[r²SCAN+rVV10] GaP(110), otherwise clean, reaction AsH2C(CH3)3(g) + CH3* → AsHC(CH3)3* + CH4(g) (exchange with a surface group; the molecule's H atom bonds to the surface group's C atom, and the rest of the molecule stays on the surface) at a surface Ga atom, a neighbouring P bears H, 1.25 nm² cell (remark: not checked against measurements): reaction barrier with respect to the adsorbed initial state = 1.67 eV, TS energy relative to isolated reactants = 0.61 eV, activation barrier for the reverse reaction, starting from the adsorbed products = 1.54 eV
[HSE06 on r²SCAN geometries] amorphous In-Ga oxide (In:Ga = 1:2), O atom (bonded to 1 In and 3 Ga; to 3 Ga without the defect; 2.42 Å from the defect) at an O vacancy holding one H (charge +1; as H on metal; the missing O was bonded to 1 In and 2 Ga; nearest metals Ga at 1.8 Å, Ga at 1.9 Å, In at 2.1 Å, Ga at 3.0 Å and Ga at 3.3 Å) (remark: such values missed their lab check; a learned potential made the glass): oxygen-17 quadrupolar coupling C_Q = 3.56 MHz
[r²SCAN+rVV10] fluorinated anatase TiO2(101) (10.3 F nm⁻²), reaction Ti(Me2amd)2* + 2 F* → Ti vacancy + TiF2(Me2amd)2(g) (Me2amd = N,N'-dimethylacetamidinate) at a top Ti atom (originally bonded to 4 O and 2 F), 1.16 nm² cell (remark: not checked against measurements; a state may be metastable): E_des of the etch product = 3.75 eV
[r²SCAN on r²SCAN+rVV10 geometries] CoSi2(111) without adsorbates, its outer trilayer consisting of one Co plane between two Si planes, surface Co atom (bonded to 7 Si, and to I of the adsorbate; 0.5 Å below the adsorbate-free surface's top heavy atom; one of 2 alike) beside intact adsorbed TiI4, coverage 0.91 per nm² (remark: partly dissociated, with a bond stretched by over 18%; at best metastable, as a reacted form is lower): Bader charge on Co in the ground state = -0.88 e, final-state Bader charge of Co, including the core-hole charge = -0.61 e
[r²SCAN on HSE06 geometries] 4H-SiC (space group P6_3mc, hexagonal), carbon-site chlorine complexed with fluorine at an interstitial site, 4H polytype, charge +1, spin 1/2, on the hexagonal site of C, about C1 symmetry, nucleus: Si with 3 C at 1.83 to 1.84 Å, 1 Cl at 2.55 Å and 1 Si at 2.63 Å, with the most spin (remark: the isotropic part lacks core polarization): ²⁹Si isotropic hyperfine coupling constant = -124 MHz, A_dip(²⁹Si) (A∥ = A_iso + 2A_dip) = -44.7 MHz
[r²SCAN+rVV10] wurtzite Ga0.67Sc0.33N(0001) sandwiched between short-circuited Zr-terminated ZrB2(0001) electrodes, 8 cation planes thick, ordered alloy with zigzag chains of the rarer cation, AlB2-type ZrB2 strained to fit the film, single domain, planes counted from the interface that the polarization points away from (remark: not checked against measurements; an interface reacted): mean cation Bader charge q_Bader in cation plane 7 = 1.30 e, mean cation Bader charge q_Bader in cation plane 8 = 0.69 e
[B3LYP-D4/C-PCM] the third transition state in the aqueous cleavage of the Si-N bond of Si(NHSiH3)(NH2)2-NHSiH3 (a cluster model of silicon nitride) by water (helped by NH3), 3 further explicit waters, etchant at 1 mol/L, associative path; at this point: 2 H transfers: Si(central)–N(leaving) bond length = 1.927 Å, imag. freq. (abs. value) = 900 cm-1
[HSE06] rutile SnO2 (space group P4_2/mnm, tetragonal), tin-site magnesium, charge -1, 1 unpaired electron: nearest-neighbor Mg–O distance = 1.98 Å, bond-stretching force constant k between Mg and its nearest O neighbor = 5.4 eV/Å², magnesium–oxygen separation for the 2nd through 5th closest neighboring oxygen atoms = 2.08 Å, Mg–O stretching force constant for the 2nd to 5th nearest O atoms = 2.3 eV/Å², Mg–O distance (6th nearest O atom) = 2.15 Å, spring constant along the line from magnesium to the 6th closest oxygen atom = 1.7 eV/Å²
[r²SCAN+rVV10] clean Cu2O(111) surface, surface Cu atom (bonded to O; 3.0 Å below the adsorbate-free surface's top heavy atom; one of 3 alike) beside reacted GaEt3 (split into C4H10Ga (on O) and C2H5CuO (with CuO from the slab, with no bond to the surface)), coverage 0.81 per nm² (remark: another termination may be more stable; the surface is metastable, as it has a lower form; includes a rearrangement of the slab; other products may be lower): Cu–O bond length = 1.97 Å
[LAK + defect scattering theory] NbAl3 (space group I4/mmm, tetragonal), nitrogen at an interstitial site complexed with a niobium-site vacancy, D022 structure (remark: not checked against measurements; only the initial slope, as a whole at.% may add far less): orientationally averaged specific residual resistivity (dilute limit) = 154 μΩ cm per at.%
[r²SCAN+rVV10] CdMg3Te4 (space group P-43m, cubic), magnesium-site platinum, an ordered alloy (remark: this charge state isn't settled): d_NN(Pt–Te) at q = +2 = 2.61 Å, Pt off-site displacement, q = +2 = 0.11 Å, d_NN(Pt–Te) at q = +1 = 2.62 Å, Pt off-site displacement, q = +1 = 0.25 Å, d_NN(Pt–Te) at q = 0 = 2.65 Å, Pt off-site displacement, q = 0 = 0.25 Å
[HSE06 on r²SCAN geometries] amorphous In-Ga-Zn oxide (In:Ga:Zn = 1:4:1), O atom (bonded to 2 Ga and 1 Zn; 2.91 Å from the defect) at an O vacancy holding two H (charge 0; as two H on metals; the missing O was bonded to 3 Ga; nearest metals Ga at 2.1 Å, Ga at 2.3 Å, Ga at 2.9 Å, Zn at 3.0 Å and Ga at 3.2 Å) (remark: such values missed their lab check; a learned potential made the glass; includes a lasting rearrangement of the glass): oxygen-17 quadrupolar coupling C_Q = 4.88 MHz